DFT results

At the HSE06 level, a (001) slab of Ni4Au2Si7 (#12) (22.4 Å thick layer) (remark: doubtful: it includes the strain energy of another functional's geometry) shows a surface energy γ of 1.96 J/m2.

At the BLYP+D3 level, a (100) slab of NaMg2AlSe4 (#121) (15.7 Å thick layer) (remark: doubtful: it includes the strain energy of another functional's geometry) shows a surface energy γ of 0.91 J/m2.

At the HSE06 level, the (010) surface of Si2CGe (C2/m) (3.5 Å film) (remark: doubtful: it includes the strain energy of another functional's geometry) shows a surface energy γ of 0.66 J/m2.

According to PBEsol, a (111) slab of TaH2 (#225) (20.8 Å thick layer) has a surface energy γ of 1.25 J/m2.

According to r2SCAN, a (100) slab of SrRuIrSi2 (#119) (12.5 Å thick layer) has a surface energy γ of 1.87 J/m2.

At the MACE-MPA-0 (machine-learned potential) level, a (010) slab of TaW2Mo (#44) (6.7 Å thick layer) shows a surface energy γ of 3.08 J/m2.

According to PBEsol, a (001) slab of KNaZnO2 (#15) (8.9 Å thick layer) has a surface energy γ of 0.48 J/m2.

According to PET-OMat-S (machine-learned potential), a (101) slab of Ca5Ag4Zn (#123) (3.6 Å thick layer) has a surface energy γ of 0.65 J/m2.

At the AM05 level, the (010) surface of ZrTi2Nb6 (C2/m) (9.2 Å film) (remark: doubtful: it includes the strain energy of another functional's geometry) shows a surface energy γ of 2.17 J/m2.

According to MS0, the (100) surface of In3GaAl2N6 (C2) (9.9 Å film) (remark: doubtful: it includes the strain energy of another functional's geometry) has a surface energy γ of 1.81 J/m2.

According to HISS, a (010) slab of ordered AlP0.6As0.4 (#8) (7.8 Å thick layer) (remark: doubtful: it includes the strain energy of another functional's geometry) has a surface energy γ of 0.98 J/m2.

At the BEEF-vdW level, a (110) slab of Sc3Ni2Ga (#123) (6.7 Å thick layer) (remark: doubtful: it includes the strain energy of another functional's geometry) shows a surface energy γ of 1.33 J/m2.

At the r2SCAN level, a (100) slab of BaAuAgGe2 (#119) (9.1 Å thick layer) shows a surface energy γ of 0.78 J/m2.

According to PET-MAD-S 1.6 (machine-learned potential), a (100) slab of CaLa2Pt2 (#127) (7.9 Å thick layer) has a surface energy γ of 0.73 J/m2.

According to SG4, a (11-20) slab of NiAs-type NbS (8.1 Å thick layer) (remark: doubtful: it includes the strain energy of another functional's geometry) has a surface energy γ of 1.43 J/m2.

According to PBEsol, a (010) slab of Pd3Te2 (#72) (10.9 Å thick layer) has a surface energy γ of 0.45 J/m2.

According to r2SCAN, a (10-10) slab of Sr3PtGa3Ge2 (#189) (6.2 Å thick layer) has a surface energy γ of 0.88 J/m2.

At the r2SCAN level, a (11-20) slab of Ba4Rh2AuZn (#187) (9.0 Å thick layer) shows a surface energy γ of 0.51 J/m2.

At the r2SCAN level, a (100) slab of HfCoGe (#62) (6.4 Å thick layer) shows a surface energy γ of 2.27 J/m2.

At the PBEsol level, a (110) slab of Pt3AuZn2 (#123) (10.1 Å thick layer) shows a surface energy γ of 1.73 J/m2.

According to MS-B86bl, a (11-20) slab of Sc2SnN (#194) (8.2 Å thick layer) (remark: doubtful: it includes the strain energy of another functional's geometry) has a surface energy γ of 1.46 J/m2.

At the r2SCAN+SOC level, a (100) slab of CsAlH2 (#63) (8.9 Å thick layer) (remark: doubtful: it includes the strain energy of another functional's geometry) shows a surface energy γ of 0.36 J/m2.

At the SevenNet-0 (machine-learned potential) level, a (100) slab of K2CdGeO4 (#82) (14.7 Å thick layer) shows a surface energy γ of 0.45 J/m2.

At the r2SCAN level, a (010) slab of BiTeS (#12) (8.5 Å thick layer) (remark: doubtful: it includes the strain energy of another functional's geometry) shows a surface energy γ of 0.33 J/m2.

At the PET-OMat-S (machine-learned potential) level, a (100) slab of ErNi2Ge2 (#139) (4.0 Å thick layer) shows a surface energy γ of 1.21 J/m2.

At the PBEsol level, a (101) slab of Ru2PtAl3 (#123) (11.4 Å thick layer) shows a surface energy γ of 2.67 J/m2.

According to PBEsol, a (11-20) slab of Co2NiAl3 (#156) (8.1 Å thick layer) has a surface energy γ of 1.80 J/m2.

At the PBEsol level, the (100) surface of Ba3Sn2 (P43212) (9.8 Å film) shows a surface energy γ of 0.60 J/m2.

According to vdW-DF-C09, a (11-20) slab of MgLa2HfO6 (#148) (11.4 Å thick layer) (remark: doubtful: it includes the strain energy of another functional's geometry) has a surface energy γ of 1.47 J/m2.

At the PBEsol level, a (10-11) slab of hexagonal La2O3 (11.8 Å thick layer) shows a surface energy γ of 1.25 J/m2.

At the BEEF-vdW level, a (100) slab of Ca8Ga2Si (#12) (8.5 Å thick layer) (remark: doubtful: it includes the strain energy of another functional's geometry) shows a surface energy γ of 0.70 J/m2.

At the HSEsol level, a (10-10) slab of Ag5Al (#189) (17.1 Å thick layer) (remark: doubtful: it includes the strain energy of another functional's geometry) shows a surface energy γ of 1.11 J/m2.